| Compound | Space group | System | Method | Remark | Relative energy vs. Ibam ordering [meV/atom] |
|---|---|---|---|---|---|
| LiGaSe2 | P4/nmm | Pccm order with 0% unlike pairs | LDA | doubtful: it includes the strain energy of another functional's geometry | 275.6 |